Computed values

At the r²SCAN, for the best-conducting or the mean polarisation level, MgAuIn (Pnma) shows a lowest plasmon energy ħω_p (highest-conductivity or averaged polarization) of 11.34 eV.